According to rev-vdW-DF2//r2SCAN+rVV10, the etch step (*Ge)(*GeH)GeF2 → the surface without it + GeF2(g) (GeF2 leaving; once the site has reacted with 1 HF) on H-terminated Ge(110) (one H per surface Ge atom) (simulation cell of 1.36 nm²) (remark: r2SCAN+rVV10 missed its lab check on barriers) has an activation energy of 1.21 eV and a reverse barrier from the adsorbed products of 0.77 eV.

At the r2SCAN+rVV10 level, the reaction Si-O + HCl → Si-Cl + H-O of one molecule with one Si-O bond in bond-switching model of amorphous SiO2 at normal density (at the bond with the lowest TS energy found) (remark: barely checked against measurements; the glass is a bond-switching model; probably about 0.2 eV too low, to judge by coupled cluster on molecules; the attacked bond doesn't fully break) shows an activation energy relative to the molecule's lowest-energy state next to the bond of 0.60 eV.

According to HSE06-D3(BJ)//r2SCAN+rVV10, the reaction AsH2C(CH3)3(g) → AsHC(CH3)3* + H* (dissociative adsorption) at two neighbouring top atoms (bare Si and bare Si) on otherwise H-covered Si(111) (1.15 nm² cell) (remark: r2SCAN+rVV10 missed its lab check on barriers) has an activation energy with respect to the adsorbed reactant of 0.06 eV, an E_TS − E(separated reactants) of -1.40 eV and a reverse reaction barrier of 1.51 eV.

According to HSE06-D3(BJ)//r2SCAN+rVV10, the etch step (*N)2(*NH)SiBr + HF(g) → (*N)2(*NH)SiF + HBr(g) (HF replacing Br) on β-Si3N4(0001) with 6.0 NH2 and 6.0 NH per nm² (1.50 nm² cell) (remark: r2SCAN+rVV10 missed its lab check on barriers) has a reaction barrier measured from the adsorbed initial state of 1.68 eV.